DFT results

Calculations on AgCuZnGeTe4 (I-4, No. 82) with HSE06 with spin-orbit coupling where it matters, over all directions yield an electron effective mass of 0.18 m_0.
With r2SCAN+U, we obtain for Na2CuF4 (P21/c, No. 14) (remark: the magnetic order is undecided) a net magnetic moment μ of 0.14 μB/atom.
With Boltzmann equation in r2SCAN+U, we obtain for Ni2Mn3O8 (C2/m) a proportion of κ_lat due to intermode phonon tunnelling at 300 K (Boltzmann transport, r²SCAN+U) of 1.06 % and a mean fractional linewidth ⟨Γ/ω⟩ at T = 300 K from the r2SCAN+U phonon Boltzmann equation of 0.80 %.
Calculations on Y3GaO6 (Cmc21, No. 36) with HSE06 hybrid DFT yield an a-axis lattice thermal conductivity at 300 K (BTE, HSE06) of 4.64 W/m·K, a lattice thermal conductivity along the b axis at 300 K from the Boltzmann transport equation with HSE06 of 3.50 W/m·K, a κL,c (300 K, BTE, HSE06) of 6.22 W/m·K, a cutoff MFP giving half of the total lattice thermal conductivity at 300 K by the BTE with the HSE06 hybrid functional of 36.6 nm, an orientation-averaged phonon thermal conductivity at 300 K excluding phonon-isotope scattering (BTE with the HSE06 hybrid functional) of 4.79 W/m·K and a four-phonon scattering fraction for heat-carrying phonons at 300 K (BTE, HSE06) of 5.8 %.
With r2SCAN+rVV10, we obtain for ThHf2N4 (Cmcm, No. 63) a volumetric mass density of 11.60 g cm⁻³, an E_hull (compound itself excluded from the hull) of -46 meV per atom, a cohesive energy of the solid of 7.53 eV per atom and an electronic density of states at the Fermi level N(EF) of 0.02 per eV per atom.
With r2SCANh, we obtain for Sr5Ta4O15 (P-3m1) an ion-clamped dielectric constant of 4.04, a lowest optical phonon frequency at Γ of -118 1/cm and a highest optical phonon frequency for q → 0 including the nonanalytic term of 916 1/cm.
Calculations on SrIr2GaSi (P4/nmm, No. 129) with r2SCAN meta-GGA yield a net magnetic moment μ of 0.00 μB/atom.
Calculations on chalcopyrite copper aluminum disulfide (temperature: 300, mass of: Al, mass: 150.0) with Boltzmann equation in r2SCAN, with Al's mass set to 150 yield an average lattice thermal conductivity at 300 K (BTE, r2SCAN) with the atomic mass of one element changed of 13.13 W/m·K, a largest principal value of the r2SCAN BTE lattice thermal conductivity tensor at 300 K with the mass of one element artificially altered of 14.07 W/m·K, a lowest directional κL at 300 K (r2SCAN, phonon BTE, mass of one element altered) of 12.66 W/m·K, a r2SCAN-BTE phonon thermal conductivity anisotropy factor (highest/lowest direction) at 300 K after changing the atomic mass of one element of 1.11, a r2SCAN BTE isotope-pure κph at T = 300 K, averaged over directions, with one element assigned a different mass of 13.19 W/m·K and an average frequency-normalised phonon broadening at 300 K from Boltzmann transport in r2SCAN with a modified mass for one element of 1.10 %.
Calculations on CsSbTeO6 (Imma, No. 74) with r2SCANh yield a mean atomic volume of 14.7 Å³/atom.
With r2SCAN meta-GGA, we obtain for Hf2Zr3Ge4 (P21/c) a net magnetic moment μ of 0.00 μB/atom.
Calculations on Pd7Ga (Fm-3m, No. 225) with r2SCAN meta-GGA yield a modulus of rigidity of 45 GPa and an E-modulus of 125 GPa.
Calculations on ordered Hf0.5Zr0.5 (P-6m2, No. 187) with r2SCAN meta-GGA yield a volumetric mass density of 9.95 g cm⁻³, an E_hull (compound itself excluded from the hull) of 10 meV per atom, a cohesive energy of the solid of 6.04 eV per atom and an electronic density of states at the Fermi level N(EF) of 0.66 per eV per atom.
Calculations on LiSi2N3 (Cmc21, No. 36) with AMSET without the carriers' screening of phonons (r2SCAN's bands fitted to HSE06's, with spin-orbit coupling) yield a relative contribution of polar optical phonons to hole scattering in the pure crystal at 600 K of 84 %, an AMSET p-type PF_best/PF_worst at 600 K and the optimal doping for the best axis of 2.8, an AMSET best-axis power factor S²σ at optimal hole doping at 600 K of 12.3 μW/(cm K²), an AMSET electrical conductivity at 600 K for a hole concentration of 10¹⁹ cm⁻³ of 6 S/cm and a hole mobility at p = 10¹⁹ cm⁻³ and 600 K (AMSET) of 4 cm2/V·s.
Calculations on HfZn3 (Cmcm, No. 63) (spin polarization neglected) with r2SCAN+rVV10 yield an E_f of -0.24 eV per atom.
Calculations on Ag2CrO2 (P-3m1, No. 164) with Boltzmann equation in r2SCAN+U (remark: without scattering by electrons or spins; metallic, and in good metals electrons carry most of the heat; the lattice part leaves out scattering by electrons, so may be too high) yield a κ_lat anisotropy ratio (max/min) at 300 K from BTE calculations using r2SCAN with a Hubbard U correction of 5.80, a smallest principal value of the lattice thermal conductivity tensor at 300 K from the Boltzmann transport equation with r²SCAN+U of 3.70 W/m·K and an average lattice thermal conductivity at 300 K (r2SCAN+U) of 15.51 W/m·K.
Calculations on a (105)-oriented surface of Y5AsS4 (Immm, No. 71) with r2SCAN meta-GGA yield a WF of 2.41 eV.
With r2SCAN+DMFT at 600 K with a fixed double counting, we obtain for YCoGe (Pnma, No. 62) a change in resistivity ρ on lowering the assumed scattering rate from Γ to Γ/10 of 82 %.
Calculations on Ba2GeP2 (P21/c) with G₀W₀@r2SCAN yield a hole complexity factor (G0W0) of 1.1, a mh* (G0W0, lightest direction) of 0.61 m_0, a G0W0 hole effective mass along the heaviest direction of 2.94 m_0, an assured Fermi surface complexity factor for holes from G0W0 of 1.1 and an assured m*_DOS,h (G₀W₀) of 1.07 m_0.
With HSE06 hybrid DFT, we obtain for Bi2ScS4Cl (C2/m, No. 12) a calculated minimum direct band gap of 2.82 eV.
Calculations on Cs3MoF6 (Fm-3m, No. 225) with HSE06 with independent particles, at long wavelengths yield a HSE06 independent-particle birefringence in the long-wavelength limit of 0.000 and a zero-frequency refractive index n(0) from HSE06 bands in the IPA of 1.51.
With phonons at Γ and the response to a field (r2SCAN), we obtain for Sc3InSe6 (R3, No. 146) a DC dielectric constant specified in the AMSET settings of 23.5 and an effective polar phonon energy of 31 meV.
With r2SCAN+rVV10, we obtain for RhPd3Sb8 (P2/m, No. 10) a net magnetic moment μ of 0.00 μB/atom.
Calculations on Cu2MnSe4 (Imma, No. 74) with DFT (PBEsol) yield an average phonon-limited current spin polarization of 14 %, a maximum current spin polarization in any direction (electron–phonon scattering only) of 24 %, an absolute value of the average spin polarisation of the phonon-limited current of 14 % and a ρel-ph (T = 300 K, lowest-resistivity direction) of 49.20 μΩ-cm.
Calculations on CaLa2CoO6 (R-3, No. 148) with r2SCAN+U yield a mean atomic volume of 12.8 Å³/atom.